Computed values

## fcc Al Σ13 (510)[001] symmetric tilt grain boundary containing Ti, most stable solute configuration, Γ = 1/1.22 atoms/nm²
r²SCAN results
remark: may depend on the cell's size
nearest Al neighbor distance of the Ti solute: 2.73 Å
Bader charge of the Ti solute: 0.91 e
V$_{Voronoi}$ of the Ti solute: 15.6 Å^3